Ba<sub>4</sub>Ca<sub>5</sub>Se<sub>3</sub>Te<sub>6</sub> in C2, No. 5 was studied in MS1 (remark: doubtful: it includes the strain energy of another functional's geometry), where its mixing enthalpy with respect to P-3m1 Ca<sub>3</sub>SeTe<sub>2</sub> and P-3m1 Ba<sub>3</sub>SeTe<sub>2</sub> equals 46.12 meV per atom.